Compound; Symmetry; Theory; Remark; Result; observed
AgTaO3; Pm-3m; r2SCAN+rVV10; -; "D_calc 9.09 g/cc; decomposition energy ΔE_d (compound minus competing phases) 21 meV atom⁻¹; E_coh 6.26 eV atom⁻¹"; AgTaO3 (perovskite type): density 9.244 g/cm³ (X-ray cell volume)
Li14 N6 O3 P2; P-3; r2SCAN+rVV10; -; ΔH_f -1.31 eV atom⁻¹; -
spinel MgRh2O4; -; DD-r2SCANH with spin-orbit coupling; -; calculated E_gap 3.30 eV; -
phosphorus oxynitride (PON); C2; HISS; -; "calculated electronic band gap at the HISS level 7.82 eV; calculated excess of the smallest direct bandgap over the fundamental bandgap at the HISS level 0.25 eV"; -
Ag2 Mg3 Sn3; Imm2; DFT (r2SCAN); -; total magnetic moment per atom 0.00 μ_B/atom; -
Br2 Cl5 Cu1; P2/c; r2SCAN+rVV10; -; "main component V_zz of the bromine EFG tensor 121.46 10²¹ V/m²; EFG asymmetry parameter η at Br 0.04; pure quadrupole resonance frequency of Br-79 453.4 MHz; C_Q(⁷⁹Br) 906.7 MHz"; -
barium perrhenate (BaRe2O8); I-4; DFT (r2SCAN); without LO-TO splitting; highest optical phonon frequency at Γ 1005 cm⁻¹; -
Ba2 N2 Zn1; I4/mmm; r2SCAN+rVV10; -; "modulus of rigidity 25 GPa; Young's modulus of elasticity 67 GPa"; -
As1 K1 P2 Zn4; R-3m; DFT (PBEsol); -; ΔH_f -0.29 eV atom⁻¹; -
Ca2TaN3; C2/m; DFT (LDA); -; D_calc 6.84 g/cc; -
N4 Ta3; Amm2; DFT (r2SCAN); -; "D_calc 13.69 g/cc; decomposition energy ΔE_d (compound minus competing phases) 45 meV atom⁻¹; E_coh 7.41 eV atom⁻¹; density of states at the Fermi level 0.19 per eV per atom"; -
Sb1 Te1 Th1; P4/nmm; r2SCAN+rVV10, from the optical spectrum; -; ω_p,intra 4.22 eV; -